monoclinic Y3ONS2 (No. 12), C at the N position (C_N) / HSE06 / trap level Et − Ev (0/-): 1.85 eV / trap depth Ec − Et (0/-): 1.38 eV